Computed values

We ran r²SCAN on the ordered Mg0.75Zn0.25O(100) surface (space group Pm-3m, no. 221) (terminated by MgZnO2 over Mg2O2, from the bulk band edges) and found that its electron affinity (EA) is 1.65 eV. When the (010) surface of TlGaI4 (space group P21/c) (ending in I (out of GaI) over I, I, Ga (out of GaI), I, Tl, Tl, I, GaI, I, I, I, I, GaI and I) is calculated with r²SCAN+rVV10, the surface energy σ is 0.13 J/m2. When the Y2CuO4(100) surface (space group Cmce, no. 64) (terminated by half a layer of CuO2 over Y, from the bulk band edges) is calculated with r²SCAN, the ionization potential is 6.11 eV. We ran r²SCAN on the Ho3PON4(101) surface (space group I4/mcm, no. 140) (terminated by half a layer of ON2 over Ho, N, HoP, N, Ho, ON2 and Ho, from the bulk band edges) (remark: 4f levels left out) and found that its ionization potential is 4.70 eV. When an indium vacancy defect (Vac_In) in AgMg2InSe4 (space group Cm, no. 8) is calculated with r²SCAN+rVV10 with HSE06 band edges, the number of unpaired spins in charge state -1 is 0.00 and the number of unpaired spins in charge state -2 is 1. We ran r²SCAN+rVV10 on PbTe (space group Cmcm, no. 63) and found that its energy cost of exfoliation per unit area (ΔE_exf) is 25.7 meV/Å^2, its exfoliation energy E_exf is 137 meV per atom, its monolayer ionization energy is 4.67 eV and its 1L electron affinity is 3.16 eV. We ran r²SCAN on the LaCoGe3(001) surface (space group I4mm, no. 107) (terminated by 2 Ge over Co and, on the other side, terminated by Ge over La) and found that its average surface formation energy is 1.44 J/m2 and its average tensile surface stress (τ11 + τ22)/2 is 0.7 N/m. When the Zr5GeSb3(10-10) surface (space group P6_3/mcm, no. 193) (terminated by Sb over Zr) is calculated with r²SCAN, the surface energy σ is 1.19 J/m2. We ran HSE on the magnesium-fluorine pair (Mg_Si–F_i) in α-quartz SiO2 (remark: Mg_Si–F_i(-1) can rearrange into a lower defect; Mg_Si–F_i can rearrange into a lower defect) and found that its ε(-1/-2) − Ev is 3.35 eV and its Ec − ε(-1/-2) is 4.43 eV. When a neutral tin vacancy defect (Vac_Sn) in Ca2SnGe2 (space group P4/mbm, no. 127) (Sn-rich conditions) is calculated with r²SCAN, the E_f is 0.85 eV. We ran r²SCAN on a small hole polaron in zinc-blende BeTe (remark: no self-trapped carrier was found) and found that its self-trapping energy is 0.00 eV. When sulfur incorporated on the oxygen sublattice (S_O) in β-PbO (space group Pbcm, no. 57) is calculated with DD-RSH-CAM (remark: further charges may be stable), the ε(+4/+2) − Ev is 0.90 eV, the Ec − ε(+4/+2) is 2.49 eV, the ε(+2/0) − Ev is 1.41 eV and the Ec − ε(+2/0) is 1.98 eV. We ran r²SCAN with HSE06 band edges on lithium incorporated on the calcium sublattice (Li_Ca) in diopside-type CaMgGe2O6 and found that its luminescence band width at 300 K for capture of an electron by the defect with charge 0 is 0.72 eV. When a cobalt interstitial defect (Co_i) in ZB InAs is calculated with r²SCAN+rVV10 with HSE06 band edges (remark: further charges may be stable), the number of unpaired spins in charge state +2 is 3 and the number of unpaired spins in charge state +1 is 2. We ran r²SCAN with HSE06 band edges on indium on the nitrogen site (In_N) in cubic InN (remark: further charges may be stable) and found that its ε(+4/+3) − Ev is 0.38 eV, its Ec − ε(+4/+3) is 0.09 eV, its ε(+3/+2) − Ev is 0.42 eV, its Ec − ε(+3/+2) is 0.05 eV, its ε(+2/+1) − Ev is 0.45 eV and its Ec − ε(+2/+1) is 0.02 eV. We ran r²SCAN+rVV10 with HSE06 band edges on Se vacancy in DyPSe3S (space group P-1) (site 2i at 0.07 0.04 0.73, in the growth that favours it most) (remark: further charges may be stable) and found that its E_f(q = +2, EF = E_VBM) is 0.55 eV, its E_f(q = +1, EF = E_VBM) is 0.64 eV and its E_f(q = 0, EF = E_VBM) is 1.11 eV.